With DFT-r2SCAN, we obtain for hexagonal cobalt(II) sulfide a wavelength (dip in reflectance) of 670 nm and a reflectance (dip in reflectance) of 44 %.